formula  space group  theory  cell parameter a [angstrom]  c-axis lattice parameter [angstrom]  crystallographic density Dx [g/cm³]  mean nearest-neighbour distance [angstrom]  experiment
MoF3  #167  PBEsol  5.347  14.29  4.307  2.034  a = 5.208, c = 14.409 Å (VF3 type), density 4.64 g/cm³